DFT results

Compound & Space group & Functional & Remark & Result \\
\hline
V2GaC (0001) (P6_3/mmc) on top of Si3N4 (0001) (P6_3/m), coincidence cell 2 & - & r2SCAN+rVV10 & - & smallest cross-interface atomic separation 2.08 Å; interface dipole potential 0.308 eV \\
BeO (10-10) (P6_3mc)/InP (100) (F-43m) heterojunction & - & r2SCAN+rVV10 with HSE06 band edges & - & band offset VBM(BeO) − VBM(InP) -3.51 eV; band offset CBM(BeO) − CBM(InP) 4.70 eV \\
Fm-3m MgO(100) on C2/m Ga2O3(100) & - & r2SCAN+rVV10 & - & interfacial work of separation 2.13 J m⁻²; smallest cross-interface atomic separation 2.03 Å; interface dipole potential -1.29 eV \\
amorphous Sc0.8Hf0.2O0.97N0.42 on 4H-SiC & - & DFT (r2SCAN) & a learned potential made the glass & insulator density 5.01 g/cm^3; gate dielectric optical permittivity ε_opt 5.02 \\
Ti3MnN4 & I4/mmm & DFT (r2SCAN) & - & heat of formation -1.59 eV atom⁻¹ \\
LiF (100) (Fm-3m) on top of SrSe (100) (Fm-3m) & - & r2SCAN+rVV10 & - & interfacial work of separation 0.335 J m⁻²; smallest cross-interface atomic separation 2.78 Å; interface dipole potential -0.641 eV \\
W9Nb & Cmmm & DFT (r2SCAN) & - & magnetization M 0.00 μB/atom \\
CaTiO3 (010) (Pnma)/ZnGa2S4 (100) (I-4) heterojunction & - & r2SCAN+rVV10 with HSE06 band edges & - & band offset VBM(CaTiO3) − VBM(ZnGa2S4) 2.12 eV; band offset CBM(CaTiO3) − CBM(ZnGa2S4) 2.47 eV \\
CuI (110) (F-43m)/CuAlTe2 (110) (I-42d) heterojunction & - & r2SCAN+rVV10 with HSE06 band edges & - & band offset VBM(CuI) − VBM(CuAlTe2) -0.379 eV; band offset CBM(CuI) − CBM(CuAlTe2) 0.0655 eV \\
CaO2H2 (0001) (P-3m1)/MnPS3 (001) (C2/m) heterojunction & - & r2SCAN+rVV10 with HSE06 band edges & - & band offset VBM(CaO2H2) − VBM(MnPS3) 0.584 eV; band offset CBM(CaO2H2) − CBM(MnPS3) 3.74 eV \\
V3B2 (100) (P4/mbm) on top of GeO2 (110) (P4_2/mnm) & - & r2SCAN+rVV10 & this method failed a lab check: work of separation & interfacial work of separation 3.03 J m⁻² \\
Pd (100) (Fm-3m) on top of Nb3Te4 (10-10) (P6_3/m) & - & r2SCAN+rVV10 & - & smallest cross-interface atomic separation 2.46 Å \\